First-principles data

Cs2SmReN4 (space group Pmn21) was studied in DFT-r2SCAN, where its density equals 6.22 g/cm³ and its energy above competing phases equals -5 meV/atom.
YCuSnSe3 (space group R3m) was studied in DFT-r2SCAN, where its density equals 5.63 g/cm³, its energy above competing phases equals 76 meV/atom and its cohesive energy equals 4.19 eV/atom.
Within DFT-r2SCAN, YInAl (space group P63/mmc) is found to have a computed band gap of 0.00 eV.
LaLuV2O6 (space group Pmc21) (temperature: 300) was studied in Boltzmann equation in PET-OMat, on a structure that the potential relaxed and DFT didn't, where its mean lattice thermal conductivity at 300 K by the Boltzmann equation in a learned potential equals 2.89 W/(m K), its lattice thermal conductivity in its best direction at 300 K by the Boltzmann equation in a learned potential equals 3.33 W/(m K), its lattice thermal conductivity in its worst direction at 300 K by the Boltzmann equation in a learned potential equals 2.36 W/(m K), its ratio of the best direction's lattice thermal conductivity to the worst's at 300 K by the Boltzmann equation in a learned potential equals 1.41, its mean lattice thermal conductivity with one isotope of each element at 300 K by the Boltzmann equation in a learned potential equals 2.89 W/(m K) and its mean width of the phonons, as a share of their frequency, at 300 K by the Boltzmann equation in a learned potential equals 3.03 %.
Within DFT-r2SCAN, K2SnSi3O9·H2O (space group P212121) is found to have an electrons' distance to the next band at their edge of 1.09 eV, a holes' least distance to the next band, among the states near their edge of 0.00 eV, a hole mass in the lightest direction of 4.51 mₑ, a distance from the holes' edge to the other spin's of 0.00 eV and a holes' distance to the next band at their edge of 0.00 eV.
4H-silicon carbide was studied in r²SCAN with the gap of HSE06, with independent particles, where its film's extinction coefficient k at 532 nm equals 0.00 and its film's refractive index n at 532 nm equals 2.58.
RuN2O2F4 (space group C2/m) was studied in optB86b-vdW, where its computed band gap equals 0.00 eV.
Within DFT-r2SCAN, Mg3NbN3F (space group Pmmm) is found to have a contrast of the reflectance between polarisations at 633 nm of 11 points, a mean ε2 of the transitions between bands from 800 to 2500 nm of 8.0, a mean absorption of a small sphere in water from 700 to 1350 nm of 23.6 μm² per μm³ and a mean absorption of a small sphere in water from 400 to 700 nm of 3.3 μm² per μm³.
Within DFT-HSE06, trifluoramine oxide (space group R3m) is found to have a computed least direct gap of 7.47 eV.
Within r²SCAN's bands fitted to HSE06's (with spin-orbit coupling), CsGaSb3As (space group Pnma) (temperature: 600, bands: hse06, carriers: electrons, doping: 19) is found to have a band gap of the bands used, in HSE06 with spin-orbit coupling of 0.96 eV.
HfNbBi2 (space group Amm2) was studied in r²SCAN+D4, where its energy of formation equals -0.10 eV/atom.
The (20-21) surface of BaRu3Ge2 (space group P6/mmm) was studied in DFT-r2SCAN, where its surface energy equals 1.32 J/m2.